First-principles data

At the PET-OMat-S (machine-learned potential) level, ScRuNiSn [F-43m] shows a lowest optical-branch frequency at the BZ center (negative for an imaginary mode) of 144.3 cm^-1.
At the GW (G0W0 from r2SCAN) level, SiTe [Cmc21] (-1% biaxial strain in the (010) plane) shows a calculated lowest direct band-gap energy E_dir of 1.225 eV.
According to PET-OMAD-S (machine-learned potential), Ba2Sr3Pd [Immm] (-1.6% biaxial strain in the (001) plane) has a lowest optical-branch frequency at the BZ center (negative for an imaginary mode) of 28.61 cm^-1.
At the DFT-r2SCAN level, NaBrF2 [P63/mmc] (-1% [0001] uniaxial strain) shows an average lateral strain of 0.410 %.